Calculated properties

Compound, System, Theory, Remark, C_Q(¹⁷O) [MHz], EFG tensor asymmetry
amorphous oxide with a metal composition of In:Ga:Zn = 2:1:1, "O atom (neighbours In at 2.09 Å (which has 5 O), In at 2.11 Å (5 O), In at 2.19 Å (6 O); H at 2.28 Å; 2.28 Å from the defect) at an O vacancy holding two H (charge 0; as two H on metals; the missing O was bonded to 1 In, 1 Ga and 1 Zn; nearest metals Zn at 1.5 Å, Ga at 2.0 Å, In at 2.2 Å, Ga at 2.8 Å and Zn at 3.7 Å)", HSE06 on r2SCAN geometries, "such values missed their lab check; a learned potential made the glass; the sign means little, as η is near 1", 2.83, 0.94